DFT results

According to GGA-PBEsol, tetragonal GeSiC2 [P-4m2] (under biaxial strain of -1.2% in the (001) plane) has a volume of 11 Å^3/atom.

According to GGA-PBEsol, rhombohedral PbSn3Mo4O16 [R3] has a volume of 16 Å^3/atom.

At the r²SCAN level, rhombohedral CuBa2O2F [R-3m] (under biaxial strain of +1% in the (0001) plane) shows a volume of 22 Å^3/atom.

According to PET-OMat-S (machine-learned potential), monoclinic Cu2GeS3 (under biaxial strain of +1.5% in the (010) plane) has a volume of 19 Å^3/atom.

At the GGA-PBEsol level, rhombohedral InCsBr2 [R-3m] shows a volume of 40 Å^3/atom.

According to GGA-PBEsol, orthorhombic MgPb2SSe2 [Imm2] (uniaxial [100] strain of +1.5%) has a volume of 25 Å^3/atom.

At the MACE-MPA-0+D3(BJ) (machine-learned potential) level, tetragonal YSbOS2 [P4/nmm] shows a volume of 20 Å^3/atom.

According to GGA-PBEsol, rhombohedral AlYSc2O6 [R-3] has a volume of 12 Å^3/atom.